First-principles data

r2SCAN run on orthorhombic N2NiTh3 in Cmcm, (111)-oriented surface, spin polarization neglected finished: WF = 2.59 eV
r2SCAN run on CsK4BaMg8Ga8(NO)F48·2H2O in P1 finished: K0 = 50 GPa
r2SCAN+U run on triclinic Co7K5O12 in P1 finished: calculated energy band gap = 1.05 eV
r2SCAN run on orthorhombic Al4IrRe in F222 finished: ΔEf = -0.67 eV atom⁻¹
r2SCAN run on SrCaV2O6 in Pmc21 finished: largest hopping integral in the frontier d bands = 0.281 eV, spread of the on-site energies of the frontier d orbitals = 0.02 eV, frontier d-band width W = 2.31 eV, number of dimensions spanned by the strong hopping paths = 3
r2SCAN run on rhombohedral IrMg3O6 in R-3 finished: E_hull (compound itself excluded from the hull) = 27 meV per atom
r2SCAN+rVV10 run on orthorhombic AlAs2Cu3 in Aem2 finished: cell volume per atom = 15.2 Å^3/atom
r2SCAN+rVV10 run on Cs3RbPb2Sn2 in Cc finished: density = 5.03 g/cm^3, E_hull (compound itself excluded from the hull) = 23 meV per atom, energy of cohesion = 2.43 eV atom⁻¹
r2SCAN run on tetragonal C2Mn7Ti10 in I4/mmm finished: ΔEf = -0.32 eV atom⁻¹
r2SCAN run on Al3C2 in P-3m1 finished: maximum on-site magnetic moment = 0.10 Bohr magnetons, saturation magnetization = 0.00 T, magnitude of the spin polarization at the Fermi level = 0.00 %, lowest energy among non-FM spin configurations, referenced to FM = -20 meV per magnetic atom
r2SCAN run on tetragonal CoHfLaSi in P4/nmm finished: density = 7.26 g/cm^3, E_hull (compound itself excluded from the hull) = 333 meV per atom, energy of cohesion = 5.23 eV atom⁻¹, density of states at the Fermi level = 0.64 per eV per atom
r2SCAN+rVV10 run on monoclinic Bi3Ni3Ti2 in C2/m finished: density = 9.66 g/cm^3, E_hull (compound itself excluded from the hull) = 60 meV per atom, energy of cohesion = 4.28 eV atom⁻¹, density of states at the Fermi level = 0.55 per eV per atom
r2SCAN run on triclinic Ni13Pt2 in P-1, (001)-oriented surface finished: γ_surf = 2.08 J/m²
r2SCAN+U+rVV10 run on monoclinic ordered MoOBr0.5Cl2.5 in Cm finished: cell volume per atom = 22.9 Å^3/atom
HSE06 run on tetragonal ordered Mg0.5Cd0.5Se in I-42d finished: calculated smallest direct gap = 2.51 eV, density = 4.44 g/cm^3, E_hull (compound itself excluded from the hull) = 4 meV per atom
r2SCAN+rVV10 run on monoclinic Te4V5 in C2/m (remark: the magnetic order is undecided) finished: maximum on-site magnetic moment = 2.22 Bohr magnetons, saturation magnetization = 0.00 T, magnitude of the spin polarization at the Fermi level = 0.00 %
r2SCAN+rVV10 run on monoclinic As3Mn3Mo in C2/m finished: ΔEf = -0.35 eV atom⁻¹
LAK run on cubic C3Sc4 in I-43d finished: ΔEf = -0.50 eV atom⁻¹
r2SCAN with spin-orbit coupling in second variation run on hexagonal CFe4 in P6_122 finished: orbital magnetic moment of the most magnetic atom (r2SCAN) = 0.063 Bohr magnetons
r2SCAN run on rhombohedral Co4Ga in R-3m finished: K0 = 183 GPa
PBEsol run on SmMgAu4Al5 in I-4m2 finished: K0 = 104 GPa
r2SCAN run on CuZn in P213 finished: density = 8.36 g/cm^3, E_hull (compound itself excluded from the hull) = 62 meV per atom, energy of cohesion = 2.73 eV atom⁻¹, density of states at the Fermi level = 0.29 per eV per atom [experiment: CuZn (zhanghengite, Pm-3m): density 8.32 g/cm³ (calculated from X-ray cell)]
r2SCAN run on orthorhombic AgAlCrTaVW in Amm2 finished: ΔEf = -0.06 eV atom⁻¹
r2SCAN run on ThScNi in Ima2 finished: ΔEf = -0.22 eV atom⁻¹